monoclinic (P21/c) Hf0.5Zr0.5O2 with Ge on 6.25% of the cation sites, clamped to the polar phase's (001) plane at -1% biaxial strain, in its own lowest orientation, one quasi-random Hf15Zr15Ge2O64 cell | r²SCAN+rVV10 | ρ: 7.953 g/cm3 | effective infrared-active mode frequency: 350 cm-1
perovskite-type YScO₃, equilibrium Pnma lattice, pseudocubic axes a, b, c from shortest to longest | PBEsol on r²SCAN+rVV10 geometries (remark: not checked against measurements) | average Born effective charge of O along the a axis: -2.69 e | mean Born effective charge Z*_bb of O: -2.69 e | mean Z*_cc(O): -2.45 e
H-terminated Si(100)-(2×1) (one H per dimer atom), O atom (in CO; bonded to C) of reacted CO (inserted into a surface Si-Si bond), coverage 0.85 × 10¹⁴ cm⁻² | r²SCAN ΔSCF on r²SCAN+rVV10 geometries (remark: not checked against measurements; other products may be lower) | initial-state contribution to the O 1s core-level shift relative to O bonded to C in gas-phase CO: -2.35 eV
amorphous indium gallium zinc oxide with an atomic ratio of In:Ga:Zn = 4:2:3, O atom (bonded to 1 In and 3 Zn; 2.70 Å from the defect) at an O vacancy holding one H (charge +1; as H on metal; the missing O was bonded to 3 In and 1 Zn; nearest metals In at 1.9 Å, Zn at 2.0 Å, In at 2.5 Å, In at 3.1 Å and Zn at 3.5 Å) | HSE06 on r²SCAN geometries (remark: such values missed their lab check; a learned potential made the glass) | ¹⁷O quadrupole coupling constant (C_Q): -2.35 MHz